{"formula": "SrGa6", "sg": "P4/mmm", "case": "neutral missing Ga atom (3-fold site), 28-atom cell, Ga-rich", "xc": "HSE06 hybrid DFT", "remark": "doubtful: it includes the strain energy of another functional's geometry", "formation energy [eV]": 1.08}
{"formula": "Co3NiP4", "sg": "Pm", "case": "neutral missing P atom (next to 5 Co and 1 Ni), 32-atom cell, from the pure elements", "xc": "GGA-PBEsol", "formation energy [eV]": 1.21}
{"formula": "KCu2TaSe4", "sg": "Pm", "case": "neutral Cu antisite on the Ta site, 32-atom cell, from the pure elements", "xc": "HSE06 hybrid DFT", "remark": "doubtful: it includes the strain energy of another functional's geometry", "formation energy [eV]": 5.54}
{"formula": "C14 Laves phase Na2Ba", "sg": "P63/mmc", "case": "neutral Na vacancy (site 1 of 2), 36-atom cell, Ba-rich", "xc": "PET-OMAD-S (machine-learned potential)", "formation energy [eV]": 0.47}
{"formula": "SrPt4ZnSb", "sg": "P-1", "case": "neutral Pt interstitial, 42-atom cell, from the pure elements", "xc": "r2SCAN meta-GGA", "formation energy [eV]": 2.32}
{"formula": "RuNi6Zn", "sg": "P4/mmm", "case": "neutral Ru vacancy, 32-atom cell, from the pure elements", "xc": "GGA-PBEsol", "remark": "doubtful: the cells may be in different spin or electronic states, so their differences needn't come from the stated change", "formation energy [eV]": 1.19}
{"formula": "Ca3ZnAl3Ge2", "sg": "P-62m", "case": "neutral missing Ca atom, 27-atom cell, from the pure elements", "xc": "GGA-PBEsol", "formation energy [eV]": 2.56}
{"formula": "TiNiGe", "sg": "P4/nmm", "case": "neutral missing Ni atom, 24-atom cell, from the pure elements", "xc": "r²SCAN+rVV10", "formation energy [eV]": 1.42}
{"formula": "Ga3AlN4", "sg": "Pmm2", "case": "neutral Ga antisite on the Al site, 32-atom cell, from the pure elements", "xc": "HSE06 hybrid DFT", "formation energy [eV]": 1.87}
{"formula": "CdAt2", "case": "neutral At antisite on the Cd site in a sheet, 36-atom cell, At-rich", "xc": "HSE06 hybrid DFT", "remark": "doubtful: it includes the strain energy of another functional's geometry", "formation energy [eV]": 0.17}
{"formula": "CaPt5Sb", "sg": "P-1", "case": "neutral Ca antisite on the Pt site (12-fold site), 42-atom cell, from the pure elements", "xc": "r2SCAN meta-GGA", "formation energy [eV]": -2.33}
{"formula": "IrPt2CuAl8", "sg": "C222", "case": "neutral missing Al atom (next to 11 Al, 1 Cu, 1 Ir and 2 Pt), 36-atom cell, from the pure elements", "xc": "HSE06 hybrid DFT", "remark": "doubtful: it includes the strain energy of another functional's geometry", "formation energy [eV]": 1.52}
{"formula": "BaLaRu2Ge2", "sg": "P4mm", "case": "neutral Ge vacancy (site 2 of 2), 24-atom cell, from the pure elements", "xc": "HSE06 hybrid DFT", "remark": "doubtful: it includes the strain energy of another functional's geometry", "formation energy [eV]": 3.66}
{"formula": "Na5InS4", "sg": "P21/m", "case": "neutral missing S atom (site 2 of 3), 40-atom cell, from the pure elements", "xc": "r²SCAN+rVV10", "formation energy [eV]": 3.05}
{"formula": "Mg2RhBiO6", "sg": "R3", "case": "neutral missing Bi atom, 40-atom cell, from the pure elements", "xc": "GGA-PBEsol", "formation energy [eV]": 5.50}
{"formula": "Zr4IrGa", "sg": "P4/mcc", "case": "neutral Ir-on-Ga antisite, 24-atom cell, from the pure elements", "xc": "r²SCAN+SOC", "formation energy [eV]": -0.44}
{"formula": "Ti5In", "sg": "P-62m", "case": "neutral missing Ti atom (next to 2 In and 10 Ti), 36-atom cell, In-rich", "xc": "GGA-PBEsol", "formation energy [eV]": 1.88}
{"formula": "Zr2CuAs4", "sg": "P-4m2", "case": "neutral Zr-on-Cu antisite, 28-atom cell, from the pure elements", "xc": "SG4", "remark": "doubtful: it includes the strain energy of another functional's geometry", "formation energy [eV]": 0.36}
{"formula": "ZrCu5Al7", "sg": "C2", "case": "neutral Al antisite on the Cu site (next to 6 Al and 4 Cu), 26-atom cell, from the pure elements", "xc": "vdW-DF-cx", "remark": "doubtful: it includes the strain energy of another functional's geometry", "formation energy [eV]": 0.75}
{"formula": "Nb14RuPt", "sg": "Cmmm", "case": "neutral missing Nb atom (site 2 of 6), 32-atom cell, from the pure elements", "xc": "r²SCAN-L", "remark": "doubtful: it includes the strain energy of another functional's geometry", "formation energy [eV]": 2.89}
{"formula": "Ga8N3P3Sb2", "sg": "Pm", "case": "neutral Li interstitial, 32-atom cell, from the pure elements", "xc": "HSE06 hybrid DFT", "remark": "doubtful: it includes the strain energy of another functional's geometry", "formation energy [eV]": -0.65}
{"formula": "LaCuAlSi2", "sg": "I-4m2", "case": "neutral missing Al atom, 25-atom cell, from the pure elements", "xc": "GGA-PBEsol", "formation energy [eV]": 0.67}
{"formula": "LaSi2TaO8", "sg": "I-4", "case": "neutral Si interstitial, 24-atom cell, from the pure elements", "xc": "GGA-PBEsol", "formation energy [eV]": 4.19}
{"formula": "MgZn5SeTe5", "sg": "P3m1", "case": "neutral missing Te atom (site 5 of 5), 36-atom cell, from the pure elements", "xc": "HSE06 hybrid DFT", "remark": "doubtful: it includes the strain energy of another functional's geometry", "formation energy [eV]": 3.43}
{"formula": "gallium niobate (GaNbO4)", "sg": "I41md", "case": "neutral missing Ga atom, 36-atom cell, from the pure elements", "xc": "HSE06 hybrid DFT", "formation energy [eV]": 9.44}
{"formula": "Mg2TiSiN4", "sg": "Pmn21", "case": "neutral Cu interstitial, 32-atom cell, from the pure elements", "xc": "r2SCAN meta-GGA", "formation energy [eV]": 4.85}
{"formula": "SnPt2S2Se4", "sg": "Cm", "case": "neutral missing Se atom (site 1 of 4), 36-atom cell, from the pure elements", "xc": "MACE-MPA-0+D3(BJ) (machine-learned potential)", "formation energy [eV]": 1.56}
{"formula": "Hf3B2Bi", "sg": "P63/mmc", "case": "neutral N interstitial, 36-atom cell, from the pure elements", "xc": "GGA-PBEsol", "formation energy [eV]": -0.98}
{"formula": "Pt4S2Se3Te3", "sg": "P1", "case": "neutral Te-on-Pt antisite (next to 2 S and 4 Te), 24-atom cell, from the pure elements", "xc": "PET-OMat-S (machine-learned potential)", "remark": "doubtful: it includes the strain energy of another functional's geometry", "formation energy [eV]": 2.12}
{"formula": "MgAuP", "sg": "P3m1", "case": "neutral missing P atom (7-fold site), 24-atom cell, from the pure elements", "xc": "GGA-PBEsol", "formation energy [eV]": 1.66}
{"formula": "HfZr5C5", "sg": "P-1", "case": "neutral missing Zr atom (site 1 of 3), 33-atom cell, from the pure elements", "xc": "HSE06 hybrid DFT", "remark": "doubtful: it includes the strain energy of another functional's geometry", "formation energy [eV]": 5.81}
{"formula": "Nb6Mn5Ru", "sg": "Immm", "case": "neutral missing Nb atom (next to 6 Mn, 6 Nb and 2 Ru), 24-atom cell, from the pure elements", "xc": "N12", "remark": "doubtful: it includes the strain energy of another functional's geometry", "formation energy [eV]": 3.64}